With HSE06 on r2SCAN geometries, we obtain for an H atom (neighbours Zn at 1.79 Å (which has 4 O), Zn at 1.82 Å (4 O); nearest O at 2.42 and 2.57 Å) with the most spin in its sphere at interstitial H (charge 0; as H on metal; nearest metals Zn at 1.8 Å, Zn at 1.8 Å, Zn at 3.4 Å, Zn at 3.4 Å and Ga at 3.5 Å) in low-density amorphous structure of InGaZnO4 at 5.53 grams per cubic centimetre (remark: a learned potential made the glass; this form is never the stable one in HSE06) a net s spin on the atom (in its PAW sphere) of 0.265 electrons.